Simulation summary

r2SCAN gives SrPd4As2 (P42/mnm) an α²F-weighted log-average phonon energy from r2SCAN of 12.3 meV and a r2SCAN product λ⟨ω²⟩ of EPC constant and mean square phonon frequency of 77 meV².
r²SCAN+rVV10 gives the (111) surface of Li2SrBr4 (Pnma) a surface formation energy of 0.35 J/m².
r2SCAN predicts that HgCu2GeTeS3 (#8) has an electron-phonon coupling strength calculated with r2SCAN at a hole concentration of 0.1 per atom of 0.25, an ω_log (r2SCAN, 0.1 holes/atom) of 11.9 meV, a r2SCAN-based critical temperature for superconductivity in anisotropic theory under p-type doping of 0.1 holes per atom of 0.0 K and a superconducting T_c at 0.1 holes/atom (r2SCAN) of 0.0 K.
an independent-particle absorption spectrum (r²SCAN, shifted to HSE06's gap) predicts that GaLaOS2 (#57) has a theoretical absorption onset offset E_onset − E_g of 0.40 eV, a birefringence at 589 nm of 0.151 and a n(589 nm) of 2.54.